{"compound": "TiP-type ZrAs", "system": "structure optimized with r2SCAN", "method": "r2SCAN+SOC + Boltzmann transport with a constant mean free path", "remark": "the same calculation in r2SCAN missed its lab check", "295 K Hall concentration (unsigned, from the mean Hall coefficient) [×10²² cm⁻³]": 0.567, "Hall-effect mobility at 295 K per nm of carrier mean free path [cm²/(V s)]": 3.89}
{"compound": "Ni8Bi8SI", "space_group": "#75", "system": "structure optimized with r2SCAN", "method": "r2SCAN + Boltzmann transport with a constant mean free path", "remark": "this method missed its lab check; so anisotropic that a polycrystal's value can lie far from the mean", "295 K Hall concentration (unsigned, from the mean Hall coefficient) [×10²² cm⁻³]": 1.46, "Hall-effect mobility at 295 K per nm of carrier mean free path [cm²/(V s)]": 1.50}